tetragonal AgCuAl₂S₄ (I4̄2m), under biaxial strain of +1.5% in the (001) plane / DFT (r2SCAN) / cell volume per atom: 20 Å^3/atom
monoclinic YGaAl₂N₄ (C2/m), in the InGaAl₂N₄ lattice / TASK / CBM effective mass: 0.45 m_e
C12H4N2O2 (P-1) / r2SCAN+D3(BJ) (remark: doubtful: the gap is so narrow that the bands may be inverted) / CBM effective mass: 2.03 m_e
InAlTe2 (R-3m) / DFT (PBEsol) / cell volume per atom: 27 Å^3/atom